Cu7Cd4As (Pnnm), crystal structure from r2SCAN, cell edges c, a, b in order of increasing length by LAK + Boltzmann transport with a constant mean free path (remark: the same calculation in r2SCAN missed its lab check; a component's sign depends on the scattering that is assumed) -> ordinary weak-field Hall coefficient at 295 K (negative if electron-like) (field along a) -0.149 ×10⁻¹⁰ m³/C, ordinary weak-field Hall coefficient at 295 K (negative if electron-like) (field along b) -0.244 ×10⁻¹⁰ m³/C, ordinary weak-field Hall coefficient at 295 K (negative if electron-like) (field along c) 1.68 ×10⁻¹⁰ m³/C, ordinary weak-field Hall coefficient at 295 K (negative if electron-like) (averaged over directions) 0.429 ×10⁻¹⁰ m³/C
L12 Pt3Ag (Pm-3m) by RPBE + Boltzmann transport with electron-phonon scattering (remark: the same calculation in r2SCAN missed its lab check on Hall coefficients for a constant mean free path) -> ordinary weak-field Hall coefficient at 295 K (negative if electron-like) -1.77 ×10⁻¹⁰ m³/C, phonon-limited Hall mobility at 295 K 18 cm²/(V s)
CeMg2Si2-type BaPd2As2, DFT-r2SCAN optimised crystal structure by HSE06 + Boltzmann transport with a constant mean free path (remark: the same calculation in r2SCAN missed its lab check) -> ordinary weak-field Hall coefficient at 295 K (negative if electron-like) (field along a) 3.11 ×10⁻¹⁰ m³/C, ordinary weak-field Hall coefficient at 295 K (negative if electron-like) (field along c) -0.382 ×10⁻¹⁰ m³/C, ordinary weak-field Hall coefficient at 295 K (negative if electron-like) (averaged over directions) 1.95 ×10⁻¹⁰ m³/C
B19 AuCd (Pmma), r2SCAN structure, axes b < a < c by r²SCAN + SOC + Boltzmann transport with a constant relaxation time (remark: the same calculation in r2SCAN missed its lab check on Hall coefficients for a constant mean free path; the mean Hall coefficient's sign depends on the scattering that is assumed) -> ordinary weak-field Hall coefficient at 295 K (negative if electron-like) (field along a) 0.033 ×10⁻¹⁰ m³/C, ordinary weak-field Hall coefficient at 295 K (negative if electron-like) (field along b) -0.401 ×10⁻¹⁰ m³/C, ordinary weak-field Hall coefficient at 295 K (negative if electron-like) (field along c) 0.003 ×10⁻¹⁰ m³/C, ordinary weak-field Hall coefficient at 295 K (negative if electron-like) (averaged over directions) -0.121 ×10⁻¹⁰ m³/C
SrPt3Al2 (P6/mmm), r2SCAN structure by PBEsol + Boltzmann transport with a constant mean free path (remark: the same calculation in r2SCAN missed its lab check; so anisotropic that a polycrystal's value can lie far from the mean) -> ordinary weak-field Hall coefficient at 295 K (negative if electron-like) (field along a) 2.84 ×10⁻¹⁰ m³/C, ordinary weak-field Hall coefficient at 295 K (negative if electron-like) (field along c) -7.92 ×10⁻¹⁰ m³/C, ordinary weak-field Hall coefficient at 295 K (negative if electron-like) (averaged over directions) -0.748 ×10⁻¹⁰ m³/C
LuPd2Ge (Pnma), r2SCAN structure, axes c < b < a by LAK + Boltzmann transport with a constant relaxation time (remark: the same calculation in r2SCAN missed its lab check on Hall coefficients for a constant mean free path) -> ordinary weak-field Hall coefficient at 295 K (negative if electron-like) (field along a) -12.2 ×10⁻¹⁰ m³/C, ordinary weak-field Hall coefficient at 295 K (negative if electron-like) (field along b) -3.76 ×10⁻¹⁰ m³/C, ordinary weak-field Hall coefficient at 295 K (negative if electron-like) (field along c) -7.97 ×10⁻¹⁰ m³/C, ordinary weak-field Hall coefficient at 295 K (negative if electron-like) (averaged over directions) -7.98 ×10⁻¹⁰ m³/C
face-centered cubic Ag, DFT-r2SCAN optimised crystal structure by LAK + Boltzmann transport with a constant relaxation time (remark: the same calculation in r2SCAN missed its lab check on Hall coefficients for a constant mean free path) -> ordinary weak-field Hall coefficient at 295 K (negative if electron-like) -0.876 ×10⁻¹⁰ m³/C
Nb3AsTe3 (P63/m), DFT-r2SCAN optimised crystal structure by HSE06 + Boltzmann transport with a constant relaxation time (remark: the same calculation in r2SCAN missed its lab check on Hall coefficients for a constant mean free path; so anisotropic that a polycrystal's value can lie far from the mean) -> ordinary weak-field Hall coefficient at 295 K (negative if electron-like) (field along a) -23.6 ×10⁻¹⁰ m³/C, ordinary weak-field Hall coefficient at 295 K (negative if electron-like) (field along c) -28.6 ×10⁻¹⁰ m³/C, ordinary weak-field Hall coefficient at 295 K (negative if electron-like) (averaged over directions) -25.3 ×10⁻¹⁰ m³/C
Cu5Sn2S7 (C2), r2SCAN structure, axes b < c < a by r²SCAN + SOC + Boltzmann transport with a constant mean free path (remark: the same calculation in r2SCAN missed its lab check) -> ordinary weak-field Hall coefficient at 295 K (negative if electron-like) (averaged over directions) 12.1 ×10⁻¹⁰ m³/C
CaNiN (P42/mmc), r2SCAN structure by LAK + Boltzmann transport with a constant mean free path (remark: the same calculation in r2SCAN missed its lab check; a component's sign depends on the scattering that is assumed; so anisotropic that a polycrystal's value can lie far from the mean; numerically unsure, as it hardly conducts in one direction) -> ordinary weak-field Hall coefficient at 295 K (negative if electron-like) (field along a) 3.05 ×10⁻¹⁰ m³/C, ordinary weak-field Hall coefficient at 295 K (negative if electron-like) (field along c) -0.070 ×10⁻¹⁰ m³/C, ordinary weak-field Hall coefficient at 295 K (negative if electron-like) (averaged over directions) 2.01 ×10⁻¹⁰ m³/C
Zr2Zn (I4/mmm), r2SCAN structure by r²SCAN + SOC + Boltzmann transport with a constant relaxation time (remark: the same calculation in r2SCAN missed its lab check on Hall coefficients for a constant mean free path; the lattice has imaginary phonons at 295 K in one or more functionals) -> ordinary weak-field Hall coefficient at 295 K (negative if electron-like) (field along a) -3.04 ×10⁻¹⁰ m³/C, ordinary weak-field Hall coefficient at 295 K (negative if electron-like) (field along c) -2.78 ×10⁻¹⁰ m³/C, ordinary weak-field Hall coefficient at 295 K (negative if electron-like) (averaged over directions) -2.96 ×10⁻¹⁰ m³/C
ZrNiSb (Pnma), structure optimized with r2SCAN, axes chosen so that c > a > b by HSE06 + Boltzmann transport with a constant mean free path (remark: the same calculation in r2SCAN missed its lab check) -> ordinary weak-field Hall coefficient at 295 K (negative if electron-like) (field along a) 4.99 ×10⁻¹⁰ m³/C, ordinary weak-field Hall coefficient at 295 K (negative if electron-like) (field along b) 4.22 ×10⁻¹⁰ m³/C, ordinary weak-field Hall coefficient at 295 K (negative if electron-like) (field along c) 2.12 ×10⁻¹⁰ m³/C, ordinary weak-field Hall coefficient at 295 K (negative if electron-like) (averaged over directions) 3.77 ×10⁻¹⁰ m³/C
LuMo6Se8 (R-3), DFT-r2SCAN optimised crystal structure by r²SCAN + Boltzmann transport with a constant mean free path (remark: this method missed its lab check; the mean Hall coefficient's sign depends on the scattering that is assumed; the bands' parts of the mean Hall coefficient nearly cancel, so unequal scattering could change even its sign; so anisotropic that a polycrystal's value can lie far from the mean) -> ordinary weak-field Hall coefficient at 295 K (negative if electron-like) (field along a) 9.79 ×10⁻¹⁰ m³/C, ordinary weak-field Hall coefficient at 295 K (negative if electron-like) (field along c) -20.5 ×10⁻¹⁰ m³/C, ordinary weak-field Hall coefficient at 295 K (negative if electron-like) (averaged over directions) -0.309 ×10⁻¹⁰ m³/C
Y3Ru (Pnma), crystal structure from r2SCAN, cell edges c, a, b in order of increasing length by LAK + Boltzmann transport with a constant mean free path (remark: the same calculation in r2SCAN missed its lab check) -> ordinary weak-field Hall coefficient at 295 K (negative if electron-like) (field along a) -3.41 ×10⁻¹⁰ m³/C, ordinary weak-field Hall coefficient at 295 K (negative if electron-like) (field along b) -7.43 ×10⁻¹⁰ m³/C, ordinary weak-field Hall coefficient at 295 K (negative if electron-like) (field along c) 6.66 ×10⁻¹⁰ m³/C, ordinary weak-field Hall coefficient at 295 K (negative if electron-like) (averaged over directions) -1.39 ×10⁻¹⁰ m³/C
La2InGe2 (P4/mbm), DFT-r2SCAN optimised crystal structure by LAK + Boltzmann transport with a constant mean free path (remark: the same calculation in r2SCAN missed its lab check; the mean Hall coefficient's sign depends on the scattering that is assumed; so anisotropic that a polycrystal's value can lie far from the mean) -> ordinary weak-field Hall coefficient at 295 K (negative if electron-like) (field along a) -0.989 ×10⁻¹⁰ m³/C, ordinary weak-field Hall coefficient at 295 K (negative if electron-like) (field along c) 5.73 ×10⁻¹⁰ m³/C, ordinary weak-field Hall coefficient at 295 K (negative if electron-like) (averaged over directions) 1.25 ×10⁻¹⁰ m³/C
Nb3Te4 (P63/m), DFT-r2SCAN optimised crystal structure by LAK + Boltzmann transport with a constant mean free path (remark: the same calculation in r2SCAN missed its lab check; without dispersion, so weakly bound layers or chains may lie too far apart; a component's sign depends on the scattering that is assumed; so anisotropic that a polycrystal's value can lie far from the mean; numerically unsure, as it hardly conducts in one direction) -> ordinary weak-field Hall coefficient at 295 K (negative if electron-like) (field along a) 1.88 ×10⁻¹⁰ m³/C, ordinary weak-field Hall coefficient at 295 K (negative if electron-like) (field along c) 27.3 ×10⁻¹⁰ m³/C, ordinary weak-field Hall coefficient at 295 K (negative if electron-like) (averaged over directions) 10.3 ×10⁻¹⁰ m³/C
rock-salt NiH, DFT-r2SCAN optimised crystal structure by r²SCAN + Boltzmann transport with a constant relaxation time (remark: this method missed its lab check on Hall coefficients for a constant mean free path) -> ordinary weak-field Hall coefficient at 295 K (negative if electron-like) -0.827 ×10⁻¹⁰ m³/C
PtSn4 (Ccce), r2SCAN structure, axes c < a < b by r²SCAN + Boltzmann transport with a constant relaxation time (remark: this method missed its lab check on Hall coefficients for a constant mean free path; a component's sign depends on the scattering that is assumed) -> ordinary weak-field Hall coefficient at 295 K (negative if electron-like) (field along a) 2.86 ×10⁻¹⁰ m³/C, ordinary weak-field Hall coefficient at 295 K (negative if electron-like) (field along b) 10.4 ×10⁻¹⁰ m³/C, ordinary weak-field Hall coefficient at 295 K (negative if electron-like) (field along c) 9.71 ×10⁻¹⁰ m³/C, ordinary weak-field Hall coefficient at 295 K (negative if electron-like) (averaged over directions) 7.64 ×10⁻¹⁰ m³/C
Pt3Ga7 (Im-3m), DFT-r2SCAN optimised crystal structure by HSE06 + Boltzmann transport with a constant mean free path (remark: the same calculation in r2SCAN missed its lab check; the mean Hall coefficient's sign depends on the scattering that is assumed) -> ordinary weak-field Hall coefficient at 295 K (negative if electron-like) 2.62 ×10⁻¹⁰ m³/C
Au4Al (P213), DFT-r2SCAN optimised crystal structure by r²SCAN + SOC + Boltzmann transport with a constant mean free path (remark: the same calculation in r2SCAN missed its lab check; the mean Hall coefficient's sign depends on the scattering that is assumed) -> ordinary weak-field Hall coefficient at 295 K (negative if electron-like) 0.779 ×10⁻¹⁰ m³/C
Pt5SiSb (P4/mmm), DFT-r2SCAN optimised crystal structure by PBEsol + Boltzmann transport with a constant relaxation time (remark: the same calculation in r2SCAN missed its lab check on Hall coefficients for a constant mean free path) -> ordinary weak-field Hall coefficient at 295 K (negative if electron-like) (field along a) -3.09 ×10⁻¹⁰ m³/C, ordinary weak-field Hall coefficient at 295 K (negative if electron-like) (field along c) 3.11 ×10⁻¹⁰ m³/C, ordinary weak-field Hall coefficient at 295 K (negative if electron-like) (averaged over directions) -1.03 ×10⁻¹⁰ m³/C
body-centered cubic Sr, DFT-r2SCAN optimised crystal structure by r²SCAN + Boltzmann transport with a constant mean free path (remark: this method missed its lab check; the bands' parts of the mean Hall coefficient nearly cancel, so unequal scattering could change even its sign) -> ordinary weak-field Hall coefficient at 295 K (negative if electron-like) 1.04 ×10⁻¹⁰ m³/C
IrBi2 (P21/c), structure optimized with r2SCAN, axes chosen so that c > a > b by r²SCAN + Boltzmann transport with a constant relaxation time (remark: this method missed its lab check on Hall coefficients for a constant mean free path; without dispersion, so weakly bound layers or chains may lie too far apart; so anisotropic that a polycrystal's value can lie far from the mean) -> ordinary weak-field Hall coefficient at 295 K (negative if electron-like) (averaged over directions) 16.9 ×10⁻¹⁰ m³/C
LiRuSn4 (I4/mcm), DFT-r2SCAN optimised crystal structure by LAK + Boltzmann transport with a constant mean free path (remark: the same calculation in r2SCAN missed its lab check; so anisotropic that a polycrystal's value can lie far from the mean) -> ordinary weak-field Hall coefficient at 295 K (negative if electron-like) (field along a) 6.85 ×10⁻¹⁰ m³/C, ordinary weak-field Hall coefficient at 295 K (negative if electron-like) (field along c) 16.7 ×10⁻¹⁰ m³/C, ordinary weak-field Hall coefficient at 295 K (negative if electron-like) (averaged over directions) 10.1 ×10⁻¹⁰ m³/C